manganese(II) fluorosulfate (MnS2O6F2) (P-3) was studied in HISS, where its net magnetic moment μ equals 0.45 μB/atom.